{"compound": "Cu8Mg4Ge4NTe15 (001)", "space_group": "Cm", "method": "r2SCAN", "surface energy σ [J m⁻²]": 0.4}
{"compound": "Hf3Cu4Si4 (011)", "space_group": "Immm", "method": "r2SCAN", "surface energy σ [J m⁻²]": 1.8}
{"compound": "Na2ZnF4 (010)", "space_group": "Pbam", "method": "r2SCAN", "surface energy σ [J m⁻²]": 0.6}
{"compound": "Mg3FeO4 (023)", "space_group": "C2/m", "method": "r²SCAN+U+rVV10", "surface energy σ [J m⁻²]": 1.2}
{"compound": "CdZn4O5 (510)", "space_group": "Cmc21", "method": "r2SCAN", "surface energy σ [J m⁻²]": 1.1}
{"compound": "L12 LaPd3 (221)", "space_group": "Pm-3m", "method": "r2SCAN", "surface energy σ [J m⁻²]": 1.3}
{"compound": "Ta2NiSi2 (10-1)", "space_group": "C2/m", "system": "spin-unpolarized", "method": "r2SCAN", "surface energy σ [J m⁻²]": 2.6}
{"compound": "La2(CN2)3 (310)", "space_group": "C2/c", "method": "r2SCAN", "surface energy σ [J m⁻²]": 0.7}
{"compound": "NbWS4 (100)", "space_group": "Pmmn", "method": "r²SCAN+D4", "surface energy σ [J m⁻²]": 0.2}
{"compound": "NiAs-type ScTe (10-10)", "space_group": "P63/mmc", "method": "PBEsol", "surface energy σ [J m⁻²]": 0.7}
{"compound": "Zr2Ni7", "space_group": "C2/m", "system": "(010) surface, no spin", "method": "r2SCAN", "surface energy σ [J m⁻²]": 2.5}
{"compound": "Ni2Pd (102)", "space_group": "I4/mmm", "method": "r2SCAN", "surface energy σ [J m⁻²]": 1.9}
{"compound": "Dy2Fe14Al3 (01-11)", "space_group": "R-3m", "method": "r2SCAN", "surface energy σ [J m⁻²]": 1.9}
{"compound": "Th2Ge (112)", "space_group": "I4/mcm", "method": "r²SCAN+rVV10", "surface energy σ [J m⁻²]": 1.6}
{"compound": "Ba2TiVS6 (01-11)", "space_group": "P-3m1", "method": "r2SCAN", "remark": "may be polar", "surface energy σ [J m⁻²]": 0.5}
{"compound": "FeAl3", "space_group": "P42/mnm", "system": "(101) surface, no spin", "method": "r2SCAN", "remark": "may be polar", "surface energy σ [J m⁻²]": 2.0}
{"compound": "Zr6FeBi2 (10-10)", "space_group": "P-62m", "method": "r2SCAN", "surface energy σ [J m⁻²]": 1.2}
{"compound": "Sr8BiZr7O24 (201)", "space_group": "P-1", "method": "r2SCAN", "surface energy σ [J m⁻²]": 1.1}
{"compound": "MnCo10B3 (110)", "space_group": "Fm-3m", "method": "r2SCAN", "surface energy σ [J m⁻²]": 2.5}
{"compound": "CuHf6N4 (130)", "space_group": "Cmcm", "method": "r2SCAN", "surface energy σ [J m⁻²]": 1.8}
{"compound": "ScNi4Zn (211)", "space_group": "F-43m", "system": "spin-unpolarized", "method": "r2SCAN", "surface energy σ [J m⁻²]": 2.1}
{"compound": "Pr2CuAg (103)", "space_group": "P4/mmm", "method": "r2SCAN", "surface energy σ [J m⁻²]": 1.0}
{"compound": "ReSi (321)", "space_group": "P213", "method": "PBEsol", "surface energy σ [J m⁻²]": 2.8}
{"compound": "PtICl (001)", "space_group": "P-1", "method": "r²SCAN+rVV10", "surface energy σ [J m⁻²]": 0.2}